{"compound": "an O vacancy holding one H in amorphous InGaZnO4 of low density (4.75 g/cm³)", "system": "charge +1, with H bonded to Ga at 1.63 Å, In at 2.25 Å, and 2.64 Å from the nearest O", "method": "DFT-r2SCAN", "remark": "a learned potential made the glass; this method's wavenumbers just missed their lab check", "maximum harmonic vibrational wavenumber of H [cm^-1]": 1669, "Q_B(H) [e]": -0.46}